PBEsol ΔSCF on r2SCAN+rVV10 geometries predicts that a Mg atom (in C5H5Mg; bonded to 5 C, and to 3 Pd of the surface) of reacted MgCp2 (split into C5H5Mg (on Pd) and C5H5 (on Pd)) on clean Pd(111) (surface concentration Γ = 0.95 nm⁻²) (remark: its lab check passed, but had no case like this; its calibration, in a metal, may not carry over; other products may be lower) has an EB(Mg 2p3/2) (EF = 0, calibrated to one experimental line) of 49.24 eV.
PBEsol ΔSCF on r2SCAN+rVV10 geometries gives a surface Mg atom (bonded to 5 O, and to F of the adsorbate; level with the adsorbate-free surface's top heavy atom; one of 2 alike) beside intact adsorbed BF3 on bare MgO(100) (coverage 0.71 per nm²) (remark: its lab check passed, but had no case like this; its calibration, in a metal, may not carry over) a binding energy Eb of the magnesium 2p3/2 level with respect to the vacuum level of the surface without adsorbates (calibrated to one measured line) of 53.82 eV.